First-principles data

formula & space group & case & theory & remark & result \\
\hline
(111) orthorhombic TiMoB2 surface & Amm2 & slab: large & BEEF-vdW, on RPBE's structures & - & ΔE_ads of Cl* (DFT, BEEF-vdW) -1.48 eV \\
tetragonal TmPaO4 & P4/mmm & - & r2SCAN & 4f moments left out & net magnetization 0.00 μB/atom \\
(0001) rhombohedral Ti2AsTe2 surface & R-3m & - & optB86b-vdW & - & work function Φ 5.07 eV \\
rhombohedral As2Te2S & R-3m & start: r²SCAN & G0W0@r²SCAN & - & minimum direct gap from r²SCAN-based G₀W₀ 0.75 eV; smallest vertical gap minus band gap by single-shot GW on r2SCAN orbitals 0.00 eV \\
tetragonal Cu16NbP15N32 & I-4 & - & r²SCANh & - & formation energy -0.32 eV atom⁻¹ \\
orthorhombic Ta2Nb3O12 & Pbcn & neutral vacancy on the O sublattice (VO) & r2SCAN & - & total magnetic moment difference (cell with one vacancy minus perfect cell) 1.97 μ_B \\
(111) orthorhombic CaZn10Al2 surface & Fmmm & - & r2SCAN & - & r2SCAN-calculated energy of nondissociative adsorption of CO2 -0.66 eV \\
La2W3O12 & C2/c & - & r2SCAN & - & modulus of rigidity 30 GPa; Young's modulus E 78 GPa \\
tetragonal Rh18Zn11B8 & P4/mbm & - & r2SCAN & - & net magnetization 0.00 μB/atom \\
tetragonal Cd2OS & I-42d & - & HSE06 & - & net magnetization 0.00 μB/atom \\
monoclinic La6Ge2SbTe3 & C2/m & - & r²SCAN+rVV10 & - & ρ_calc 6.19 g cm⁻³; formation energy with respect to competing phases -1 meV/atom; E_coh 5.24 eV atom⁻¹; N(EF) 0.23 per eV per atom \\
tetragonal MoBe8Sn4Si3As16 & I-4 & - & r2SCAN & - & ρ_calc 4.81 g cm⁻³; formation energy with respect to competing phases 69 meV/atom; E_coh 3.60 eV atom⁻¹ \\